First-principles data

Within r²SCAN on HSE06 geometries, a La_Hf center in monoclinic HfO2 [P2_1/c, #14] (charge +1, spin 1, about C1 symmetry, nucleus: Hf with 7 O at 2.02 to 2.45 Å, 2.05 Å from the atom with the most spin) (remark: a lower, rearranged state exists; the isotropic part lacks core polarization) is found to have an isotropic hyperfine coupling constant of ¹⁷⁷Hf of -9.61 MHz and an axial part (A∥ − A_iso)/2 of the ¹⁷⁷Hf hyperfine tensor of -0.43 MHz. The reaction Si-O + HF → Si-F + H-O of one molecule with one Si-O bond in a-SiO2 with a low mass density (one site chosen for a low-lying TS, d(Si–O) = 1.62 Å, ∠Si–O–Si = 129°, 4 O on the attacked Si, 2 Si on the leaving O) was studied in rev-vdW-DF2 on r²SCAN+rVV10 geometries (remark: barely checked against measurements; the glass is a bond-switching model; probably about 0.2 eV too low, to judge by coupled cluster on molecules; the attacked bond doesn't fully break), where its reaction barrier measured from the free molecule and the empty glass equals 0.35 eV and its ΔE‡ relative to the molecule's lowest minimum beside the bond equals 0.70 eV. Within HSE06 hybrid DFT, the (Si_Ga + O_i) complex in InGaZnO4 [P2/m, #10] (Ga and Zn ordered in rows, charge 0, spin 1/2, about C1 symmetry, nucleus: Si with 5 O at 1.70 to 1.74 Å, part of the defect, 1.7 Å from the atom with the most spin) (remark: this charge is never the stable one; the isotropic part lacks core polarization) is found to have an isotropic HFCC of ²⁹Si of 32.7 MHz and a ²⁹Si anisotropic HFCC A_aniso (A∥ = A_iso + 2A_aniso) of 0.66 MHz. the F-transfer step from adsorbed SiF3 to the Mo(321) surface, SiF3* → SiF2* + F* was studied in rev-vdW-DF2, where its length of the breaking Si-F bond in the transition state equals 2.08 Å, its transition-state imaginary-mode wavenumber with immobile slab atoms, sign dropped equals 158 cm⁻¹, its q_Bader(ads) at the TS equals -0.90 e and its ZPE(TS) − ZPE(reactant state) equals -0.03 eV. Within DFT (PBEsol), the band of the Ge-Si stretch of SiH bonded to two Cl and Ge (mixed with the skeletal bend at SiH bonded to two Cl and Ge; one mode per cell) at the reacting site after the step SiH2Cl2(g) → SiHCl2* + H* (at two bonded surface atoms (bare Ge and bare Ge)) on otherwise hydrogen-covered silicon (110) face (computational cell 1.3 nm² in area) (remark: the product may have lower forms) is found to have a ν̃_harm of 322 cm⁻¹. Within transition-state theory on r²SCAN+rVV10, the reaction RuCp2 → C10H9Ru* + H* (by C-H scission; RuCp2 = bis(cyclopentadienyl)ruthenium) at a full inhibitor layer of 3-hexyne (bound by hexyne → C6H9* + ½ H2; 3.2 per nm²) on bare ruthenium(0001) (1.57 nm² supercell, gas pressure 10 Pa) (remark: not checked against measurements; a higher saddle may lie on the way; the inhibitors move aside, over an unknown barrier; with estimated vibrations) is found to have an Arrhenius activation energy of the reaction from the adsorbed state at 250 °C of 2.61 eV, a log10 of the pre-exponential factor for the reaction from the adsorbed state in s⁻¹ at 250 °C of 12.1, a log10 of the forward rate constant from the adsorbed state (s⁻¹) at 250 °C of -13.1, a log10(k_rev/s⁻¹) at 250 °C of 5.4 and a log10 of the reactive sticking coefficient at 250 °C of -23.9. Within PBEsol on r²SCAN+rVV10 geometries, rutile TiO2 with 1 Al for Ti and 1 V for Ti in 16 formula units (lowest arrangement found, stress-free, space group Cm, the ideal rutile cell's axes a ≤ b) (remark: not checked against measurements) is found to have a mean Born effective charge Z*_aa of Ti of 5.94 e, a mean titanium dynamical effective charge along the b axis of 5.94 e, a Born effective charge along c averaged over all Ti ions of 7.33 e, a mean Born effective charge Z*_aa of V of 7.11 e, a mean vanadium dynamical effective charge along the b axis of 7.11 e and a Born effective charge along c averaged over all V ions of 6.00 e. Within r2SCAN meta-GGA, a Ga atom (bonded to 4 O; 3.84 Å from the defect) at an O vacancy (charge 0; the missing O was bonded to 1 Ga and 3 Zn; nearest metals Zn at 1.5 Å, Ga at 1.5 Å, Zn at 2.0 Å, Zn at 2.3 Å and Zn at 3.4 Å) in amorphous In-Ga-Zn-O (In:Ga:Zn = 1:3:6) (remark: such values missed their lab check; a learned potential made the glass) is found to have a ⁷¹Ga quadrupole coupling constant (C_Q) of 10.0 MHz and a quadrupolar asymmetry of 0.03.